crystal, symmetry, system, functional, remark, result
RhPt₃Al intermetallic, Cmcm, -, r²SCAN, -, EFG asymmetry parameter η at the Rh site 0.03
As₂Te₂Se, R3̄m, -, HSE06+SOC, -, 300 K conductivity-to-relaxation-time ratio (undoped) 1.5e-05 ×10¹⁸ per Ω m s
MgScO₄B, Pnma, conduction electrons, HSE06+SOC, -, Seebeck coefficient at 900 K and a carrier concentration of 1e+18 cm⁻³ -729 uV/K; Seebeck coefficient at 900 K and a carrier concentration of 1e+19 cm⁻³ -530 uV/K; Seebeck coefficient at 900 K and a carrier concentration of 1e+20 cm⁻³ -332 uV/K; Seebeck coefficient at 900 K and a carrier concentration of 1e+21 cm⁻³ -136 uV/K
Ag2BiAlS4, Pmn21, -, r2SCAN shifted to the HSE06 gap+SOC, -, direct absorption coefficient at 589 nm 5.2 per μm
MoCoIr₂ intermetallic, Amm2, -, r2SCAN+SOC, -, MCA constant 0.79 MJ/m³; magnetic anisotropy ΔE 0.27 meV per magnetic atom
Ca2BiF, P21/c, F on Bi's site, HSE, further charges may be stable, E(2+/1+) - E_VBM 0.65 eV; E_CBM - E(2+/1+) 0.91 eV; E(1+/0) - E_VBM 1.21 eV; E_CBM - E(1+/0) 0.35 eV
CsYb2F7, Cmmm, -, r²SCAN, -, magnetization 0.14 T
Y₂RhAu intermetallic, P4/mmm, -, r²SCAN, -, absolute value of eQV_zz/h at the gold nucleus 8.18 MHz; Au NQR frequency ν_NQR (highest line) 4.09 MHz
GaAl₃N₄ (gallium aluminum nitride), Cm, -, r²SCAN, signs depend on the cell's orientation, electro-optic coefficient r33 -0.40 pm/V; electro-optic coefficient r62 -0.39 pm/V
VMnRuGa intermetallic, F4̄3m, -, r2SCAN+SOC, -, μ_orb of Mn (spins ∥ [1 1̄ 1]) 0.027 μ_B; μ_orb of Ru (spins ∥ [1 1̄ 1]) 0.014 μ_B; μ_orb of Mn (spins ∥ [110]) 0.020 μ_B; μ_orb of Ru (spins ∥ [110]) 0.010 μ_B
NbAs(001) [I4₁md] grown on InP(110) [F4̄3m], -, -, r2SCAN+rVV10, -, interface dipole (ID) -0.30 eV
La2IrGa7, P-4m2, -, r²SCAN, -, iridium electric field gradient (Vzz) -15.1 ×10²¹ V/m²; EFG asymmetry parameter η at the Ir site 0.00
Ti₃AtCl₇, P1, -, r2SCAN+U+rVV10, -, V/N 26.7 Å3/atom
LiCa3OsO6, R-3c, -, r²SCAN, -, osmium electric field gradient (Vzz) -1.18 ×10²¹ V/m²; EFG asymmetry parameter η at the Os site 0.00; absolute value of eQV_zz/h at the osmium nucleus 24.4 MHz; Os NQR frequency ν_NQR (highest line) 12.2 MHz
Ti2Fe2IrPtGa2, P-4m2, 193Ir Mössbauer spectrum, r²SCAN, -, nuclear quadrupole splitting of Ir -0.46 mm/s; iridium electric field gradient (Vzz) -3.01 ×10²¹ V/m²; EFG asymmetry parameter η at the Ir site 0.13
SrAgScTe3, P21/m, -, r2SCAN+SOC, "The undoped crystal's own electrons and holes change the coefficient by 10 μV/K or more up to 10¹⁸ per cm³ at 600 K and up to 10¹⁹ at 900 K, and the second set's often at heavier doping and lower temperature too. Those values hang on the gap, and on giving electrons and holes the same relaxation time. r2SCAN usually makes a gap too narrow. HSE06 gives these bands a gap of 0.81 eV", thermoelectric power of the undoped crystal at 300 K 83 uV/K; thermoelectric power of the undoped crystal at 600 K 9 uV/K; thermoelectric power of the undoped crystal at 900 K -7 uV/K